Computed values

SrMgPdSi$_{2}$ (space group No. 119), neutral palladium-on-magnesium antisite defect (Pd$_{Mg}$), 25-atom cell, from the pure elements
functional: WC
remark: doubtful: it includes the strain energy of another functional's geometry
formation enthalpy: -0.8 eV

Sc$_{3}$Ga$_{3}$Al$_{2}$N$_{8}$ (space group No. 81), neutral aluminum monovacancy (V$_{Al}$) (site 1 of 2), 32-atom cell, from the pure elements
functional: r2SCAN
remark: doubtful: the cell, or its vacuum, may be too small for this result
formation enthalpy: 9.5 eV

In$_{8}$P$_{7}$Sb (space group No. 160), neutral interstitial copper atom (Cu$_{i}$), 48-atom cell, from the pure elements
functional: PBEsol+D3
remark: doubtful: it includes the strain energy of another functional's geometry
formation enthalpy: 1.9 eV

Mn$_{2}$ZnO$_{6}$ (space group No. 162), neutral oxygen monovacancy (V$_{O}$), 27-atom cell, from the pure elements
functional: r2SCAN
remark: doubtful
formation enthalpy: 0.2 eV